First-principles data

Q: What does r2SCAN give for a (010) slab of Zr3NbMoMnGe3 (No. 44)?
A: The work function is 3.17 eV.

Q: What does r2SCAN give for the (001) surface of ScZr2N4 (I-42d)?
A: The surface energy is 0.84 J/m2.

Task: estimate the r²SCAN+U result for RbNi2AlO6 (No. 148).
Answer: volume 13.6 Å³/atom

Task: estimate the r2SCAN result for V4Cr2Tc3 (No. 164).
Answer: volume 13.4 Å³/atom

Task: estimate the r2SCAN result for IrAlSi (No. 61).
Answer: magnetic moment 0.00 μB/atom

Q: What does r2SCAN give for Cu3In (No. 194)?
A: The volume is 13.8 Å³/atom.

Q: What does r²SCAN+rVV10 give for Ga7P7H3Cl3 (No. 8)?
A: The density is 3.44 g/cm³, the energy above competing phases is 15 meV/atom and the cohesive energy is 3.45 eV/atom.

Task: estimate the r2SCAN result for the (113) surface of PtCu2Ag5 (P4/mmm).
Answer: work function 4.48 eV

Task: estimate the r²SCAN+rVV10 result for RuTeSe (No. 198).
Answer: formation energy -0.47 eV/atom

Q: What does r2SCAN give for Mn2Ni5Al (No. 123)?
A: The density is 7.70 g/cm³, the energy above competing phases is 30 meV/atom, the cohesive energy is 4.49 eV/atom and the states at Fermi level is 0.45 per eV per atom.

Task: estimate the r2SCAN result for rhombohedral LaOF (R-3m).
Answer: magnetic moment 0.00 μB/atom

Task: estimate the r2SCAN result for KBa4Sr3Ir4Ta4O24 (No. 215).
Answer: volume 13.0 Å³/atom